DFT results

hybrid DFT (HSE06) gives interstitial Mo inside the layer in free-standing monolayer 2H-MoTe2 (remark: not checked against measurements) a neutral defect formation energy referenced to bcc Mo of 1.90 eV, a neutral defect formation energy (Mo-rich) of 1.90 eV and a neutral defect formation energy (Te-rich) of 2.90 eV.

transition-state theory on r2SCAN+rVV10 predicts that the reaction N-H* + RuCpEt(CO)2 → N-Ru(C5H5)(CO)2* + C2H6 (RuCpEt(CO)2 = dicarbonyl(cyclopentadienyl)(ethyl)ruthenium) on AlN(0001) with three NH$_2$ and one NH$_3$ per four surface Al atoms (1.00 nm² cell, gas at 10 Pa) (remark: this method missed its lab check on sticking probabilities; a lower path may exist; the polar slab has an unscreened field; with estimated vibrations) has a base-10 logarithm of the Arrhenius A factor for reaction from the adsorbed precursor state in s⁻¹ at 250 °C of 13.8 and a base-10 logarithm of the unimolecular rate constant from the adsorbed state in s⁻¹ at 250 °C of -13.1.

scalar-relativistic r2SCAN predicts that a free pair of neutral carbon and indium atoms (lowest electronic state found, spin-unrestricted) has an expectation value of S² at a separation of 0.45 Å of 0.76, an expectation value of S² at a separation of 0.5 Å of 0.76, an expectation value of S² at a separation of 0.6 Å of 0.76, an expectation value of S² at a separation of 0.7 Å of 0.76, an expectation value of S² at a separation of 0.8 Å of 0.76 and an expectation value of S² at a separation of 0.9 Å of 0.75.

rev-vdW-DF2 gives the clean α-MoO$_3$(010) surface with an adsorbed Cu_4 cluster (unreacted with the surface) (remark: the same calculation in r2SCAN+rVV10 missed its lab check; may include a change of the surface itself) an energy of the heaped or upright form less the flat-lying form of -0.94 eV.